crystal	symmetry	theory	remark	structural energy difference relative to the Pccn form [meV atom⁻¹]
Sb2O3	Cmcm	r2SCAN+rVV10	doubtful: it includes the strain energy of another functional's geometry	305.9